With r2SCAN+rVV10 with HSE06 band edges, we obtain for a Fe_Zn center in Zn3BeTe4 (space group I-42m) (crystallographic site 2a located at 0, 0, 0) a transition level above valence band (+1/0) of 0.26 eV, a transition level below conduction band (+1/0) of 2.52 eV, a transition level above valence band (0/-1) of 1.56 eV and a transition level below conduction band (0/-1) of 1.23 eV.
With r2SCAN+rVV10 with HSE06 band edges, we obtain for an As_Te center in BiSiTe3 (space group R-3) a transition level above valence band (0/-1) of 0.02 eV and a transition level below conduction band (0/-1) of 1.22 eV.
Calculations on N on O's site in Sn7GeO16 (space group Immm) (site 8l at 0 0.19 0.38, in the growth that favours it most) with r2SCAN with HSE06 band edges (remark: further charges may be stable) yield a formation energy with Fermi level in mid gap of 2.64 eV.
With DFT-r2SCAN, we obtain for the (100) surface of FeNi3 (space group C2/m) (ending in 2 Ni over FeNi) a work function of 4.79 eV.
Calculations on a F_Se center in ScSiSe3 (space group R-3) (at the chemical potential limit most favorable to the defect) with r2SCAN+rVV10 with HSE06 band edges yield a formation energy with Fermi level at valence band top (charge +1) of 0.32 eV.
With DFT-HSE06, we obtain for a statistically disordered mixed crystal of (CuxAg1−x)2O (x = 0.75) (space group Pn-3m) a computed band gap of 1.65 eV.
Calculations on a H_i center in anorpiment (As2S3) with r2SCAN+rVV10 with HSE06 band edges yield a zero phonon line (hole capture at charge 0) of 1.39 eV, a relaxation energy (hole capture at charge 0) of 0.55 eV, a mean phonon energy (hole capture at charge 0) of 20 meV, a lower bound on the Huang Rhys factor (hole capture at charge 0) of 27.7, a classical barrier to nonradiative capture (hole capture at charge 0) of 0.32 eV and an emission peak if radiative (hole capture at charge 0) of 0.84 eV.
With DFT-r2SCAN, we obtain for AlB2-type ErSi2 (0001) (terminated by a half-occupied layer of Si, with Er beneath) an outer atoms move out from slab middle (Si) of -0.15 Å.
With DFT-r2SCAN, we obtain for the (131) surface of Sr5CaO6 (space group C2/m) (ending in Sr5CaO6 over Sr5CaO6) an outer atoms move out from slab middle (O) of -0.09 Å, an outer atoms move out from slab middle (Sr) of 0.00 Å and an outer atoms move out from slab middle (Ca) of -0.16 Å.
With DFT-r2SCAN, we obtain for Ba4Ru3O10 (001) (space group Cmce) (terminated by a half-occupied layer of O, with RuO2 beneath, from the bulk band edges) an electron affinity of 3.86 eV.
With r2SCAN+rVV10 with HSE06 band edges, we obtain for a S_i center in Ge3SeS2 (space group P2_1/m) (at the chemical potential limit most favorable to the defect) (remark: further charges may be stable) a formation energy with Fermi level at valence band top (charge 0) of 1.30 eV and a formation energy with Fermi level at valence band top (charge -2) of 2.74 eV.
With DD-RSH-CAM, we obtain for a Mo_Ti center in anatase (TiO2) (remark: further charges may be stable) a zero phonon line (hole capture at charge +1) of 3.04 eV, a relaxation energy (hole capture at charge +1) of 1.03 eV, a mean phonon energy (hole capture at charge +1) of 88 meV, a lower bound on the Huang Rhys factor (hole capture at charge +1) of 11.7, a classical barrier to nonradiative capture (hole capture at charge +1) of 0.98 eV and an emission peak if radiative (hole capture at charge +1) of 2.01 eV.
Calculations on a neutral V_Rh center in LaRh3Si2 (space group Imma) (Rh-rich chemical potential, lattice site 4c, frac. coords. [0.25, 0.25, 0.25]) with DFT-r2SCAN yield a formation energy of 2.44 eV.
With DFT-r2SCAN, we obtain for the (010) surface of CaAgGe2O6 (space group C2/c) (ending in 2 O over Ag) a computed gap at face of 0.63 eV.
With r2SCAN with HSE06 band edges, we obtain for N on O's site in Cu2GaAlO4 (space group P-3m1) (site 2d at 1/3 2/3 0.09, in the growth that favours it most) (remark: further charges may be stable) a formation energy with Fermi level at valence band top (charge 0) of 3.68 eV and a formation energy with Fermi level at valence band top (charge -1) of 4.38 eV.
With DFT-r2SCAN, we obtain for Mg3Pd4Ga (001) (space group I4/mmm) (terminated by a half-occupied layer of MgGa, with 2 Pd beneath) a work function of 3.61 eV.